Computed values

monoclinic PtScGe2As5 (C2/m)
functional: r2SCAN+rVV10
cell volume per atom: 21.3 Å^3/atom

cubic RhSrAs (P213), NM calculation
functional: r2SCAN+rVV10
bulk modulus K: 86 GPa

monoclinic CuMnC2O6 (C2/m)
functional: DFT (HSE06)
HSE06 starting-point band gap for G0W0: 2.87 eV

cubic Be3P2 (Ia-3)
functional: r2SCANh
formation energy per atom: -0.31 eV atom⁻¹

trigonal Mn6CdLi7S7Br7 (P3)
functional: r2SCAN+U+rVV10
spin-spiral stabilization energy relative to the most stable collinear configuration: 2.8 meV per magnetic atom
magnitude of the spin-spiral wave vector q: 352 ° per nm
spin-spiral wavelength λ: 10 Å
canting angle from collinear alignment of the spin spiral's closest spins that rotate relative to each other: 89 deg

monoclinic Ti8Ni2CaNaN12 (C2/m)
functional: r²SCAN
formation energy per atom: -1.40 eV atom⁻¹

triclinic Ga3NbB2 (P-1)
functional: r²SCAN
formation energy per atom: -0.33 eV atom⁻¹

NiPd5B (Cm), (001) surface
functional: r²SCAN
γ_surf: 1.43 J m⁻²

orthorhombic AlLiH4 (Pnma)
functional: HSE06
computed smallest valence-to-conduction band separation at the same k-point: 5.84 eV

WMn2B4 (Immm), (015) surface
functional: r²SCAN
WF: 4.54 eV

hexagonal MoAu4Te4 (P63/mmc)
functional: r2SCAN+rVV10
cell volume per atom: 24.1 Å^3/atom

La2SbO5 (P-1)
functional: r2SCAN+rVV10
formation energy per atom: -2.99 eV atom⁻¹

Pt3GeSe5 (Pnma)
functional: r2SCAN+rVV10
cell volume per atom: 20.2 Å^3/atom

hexagonal ZnSiO3 (P63/mmc)
functional: HSE06
computed smallest valence-to-conduction band separation at the same k-point: 4.56 eV

monoclinic RuGa2O5 (P2/m)
functional: r²SCAN
computed bandgap: 0.00 eV

monoclinic ordered In0.5Ga0.5O (P21/m)
functional: r²SCAN
theoretical density: 6.36 g cm⁻³
energy above the convex hull of competing phases: 38 meV/atom
cohesive energy per atom: 4.38 eV atom⁻¹
DOS(E_F): 0.08 per eV per atom